First-principles data

According to PBEsol on HSE06 geometries, a lithium–nitrogen defect pair ($\mathrm{Li_{Mg}}$–$\mathrm{N_{O}}$) in MgO (Fm$\bar{3}$m) (charge +3, spin 1/2, about Cs symmetry, nucleus: Mg with 6 O at 1.97 to 2.15 Å and 1 N at 2.46 Å, 2.46 Å from the atom with the most spin) has a ²⁵Mg NQCC of 2.68 MHz and a net unpaired spin inside the atomic Voronoi polyhedron of 0.005 electrons.